DFT results

According to PBEsol on HSE06 geometries, As on O's site in β-Ga2O3 (C2/m) (charge 0, spin 1/2, on the O site with 3 Ga at a mean 1.91 Å, about Cs symmetry, nucleus: Ga with 6 O at 1.94 to 2.09 Å, 4.46 Å from the atom with the most spin, mean of 2 alike) (remark: this charge is never the stable one) has a quadrupole coupling eQVzz/h of ⁶⁹Ga of 10.9 MHz and a net spin on the atom (in its Voronoi cell) of 0.005 electrons.
According to HSE06, Ge at the Ga position paired with the Ga vacancy (Ge_Ga–V_Ga) in wurtzite GaN (charge +1, spin 3/2, about C1 symmetry, nucleus: Ga with 4 N at 1.93 to 1.94 Å, 1.94 Å from the atom with the most spin) (remark: the ground state is unsure) has a quadrupole coupling eQVzz/h of ⁶⁹Ga of 10.9 MHz, a field-gradient asymmetry η of 0.47, a net spin on the atom (in its Voronoi cell) of -0.003 electrons, a net s spin on the atom (in its PAW sphere) of -0.006 electrons, a net p spin on the atom (in its PAW sphere) of -0.011 electrons and a net d spin on the atom (in its PAW sphere) of 0.010 electrons.